First-principles data

H on C's site in 4H-SiC [P63mc] (on the 2a site with 4 Si neighbours at a mean 1.89 Å) was studied in DD-RSH-CAM, where its zero-phonon energy for hole capture at a centre of charge 0 equals 2.12 eV, its Franck–Condon relaxation energy on hole trapping by the 0 charge state equals 0.41 eV, its ⟨ħω⟩ (h⁺ capture, initial q = 0) equals 80 meV, its lower bound on the HR factor for hole capture at charge 0 equals 5.1, its classical hole capture barrier (q = 0) equals 1.79 eV and its peak photon energy emitted if hole capture by the 0 charge state is radiative equals 1.71 eV.